Simulation summary

formula; method; remark; thermochemical threshold energy at 0 K [eV]
gas-phase dissociative ionization e⁻ + Ta(NtBu)(NH2) → Ta(NH2) + NtBu⁺ (rearranged) + 2 e⁻; PBE0-D3(BJ)//ωB97X-D3(BJ); not checked against measurements; 11.72